Computed values

We ran transition-state theory on rev-vdW-DF2//r2SCAN+rVV10 on MoO2Cl2 adsorbed on a full inhibitor layer of aniline (bound by aniline + OH* → C6H6N* + H2O; 2.7 per nm²) on amorphous TiO2 with 4.1 OH per nm² (1.46 nm² cell) (remark: not checked against measurements; one patch of a glass that a learned potential made; with estimated vibrations) and found that its Arrhenius parameter E_a of molecular desorption at 400 °C is 1.17 eV, its log10 k_des (k_des in s⁻¹) for desorption of the intact molecule at 250 °C is 6.2, its log10 k_des (k_des in s⁻¹) for desorption of the intact molecule at 400 °C is 8.7 and its log10 k_des (k_des in s⁻¹) for desorption of the intact molecule at 550 °C is 10.3.
We ran transition-state theory on rev-vdW-DF2//r2SCAN+rVV10 on AlCl3 adsorbed on a full inhibitor layer of (dimethylamino)trimethylsilane (bound by SiMe3(NMe2) + H* → SiC3H9* + C2H7N; 2.8 per nm²), less one molecule per cell, on a-SiO2 slab with 4.1 surface OH per nm² (1.45 nm² cell) (remark: not checked against measurements; one patch of a glass that a learned potential made; the slab has a lower form; with estimated vibrations) and found that its Arrhenius parameter E_a of molecular desorption at 250 °C is 1.32 eV, its log10 k_des (k_des in s⁻¹) for desorption of the intact molecule at 150 °C is 2.4, its log10 k_des (k_des in s⁻¹) for desorption of the intact molecule at 250 °C is 5.5 and its log10 k_des (k_des in s⁻¹) for desorption of the intact molecule at 350 °C is 7.5.